Computed values

| Formula | Symmetry | Case | Method | Result | lab value |
|---|---|---|---|---|---|
| L12-ordered CoPt3 | - | biaxially strained by -3% in the (001) plane | hybrid DFT (HSE06) | computed band gap 0.0 eV | - |
| V3Zn6Al2Ga | C2/m | under 6 GPa | AM05 | computed band gap 0.0 eV | - |
| SrAuAs | P-6m2 | - | HISS | computed band gap 0.0 eV | - |
| GeSi3 | Pmm2 | - | DFT (r2SCAN) | volume 21 Å³/atom | - |
| CoNi3Pd2 | P2/m | - | DFT (PBEsol) | volume 12 Å³/atom | - |
| TiV4W | F-43m | +2% biaxial strain in the (001) plane, other dimensions held | DFT (r2SCAN) | mean distance to the nearest neighbour 2.632 Å; shortest distance from Ti to its first shell of neighbours 2.934 Å; longest distance from Ti to its first shell of neighbours 3.071 Å | - |
| RhPt2Zn | I-4m2 | - | DFT (PBEsol) | density of states within about 0.2 eV of the Fermi level 1.232 states/eV per atom; mean Fermi velocity 2.124 10⁵ m/s; shear modulus (Hill average) 78.38 GPa; Young's modulus (Hill average) 212.2 GPa; elastic constant C11 309.6 GPa; elastic constant C12 210.4 GPa | - |
| Ag2SiS3 | Cc | uniaxial [010] strain of -1% | HISS | computed band gap 3.1 eV | - |
| Rb2CP2 | C2/m | - | DFT (r2SCAN) | mean distance from the P site to its first shell of neighbours 1.647 Å | - |
| Ba4SiGeS4Se4 | Pm | - | DFT (r2SCAN) | volume 29 Å³/atom | - |
| cubic perovskite MgTlF3 | - | - | M06-SX | computed band gap 5.4 eV | - |
| Mg2TeF2 | I4/mmm | - | DFT (PBEsol) | elastic constant C33 132.5 GPa; elastic constant C44 20.72 GPa; Poisson's ratio (Hill average) 0.320; longitudinal speed of sound in a polycrystal 4.979 km/s; transverse speed of sound in a polycrystal 2.562 km/s; elastic Debye temperature 344.4 K | - |
| ZnN6 | P2_1/c | uniaxial [010] strain of -0.75% | r2SCAN+D3(BJ) | lowest optical phonon at the zone centre (negative if imaginary) 34.12 cm⁻¹ | - |
| In5P2As3 | C2 | - | DFT (PBEsol) | formation energy -0.2 eV/atom | - |
| K2NiF4-type Ca2SiO4 | I4/mmm | uniaxial [110] strain of +2.4% | DFT (PBEsol) | lowest optical phonon at the zone centre (negative if imaginary) 173.0 cm⁻¹; mean electronic relative permittivity 3.799; long-wavelength refractive index (mean over directions) 1.949 | unstrained Ca2SiO4 (β (larnite), P21/c): refractive index = 1.715 (at 589 nm) |
| BaMg2S3 | Immm | - | DFT (r2SCAN) | mean electron effective mass 0.45 m_e | - |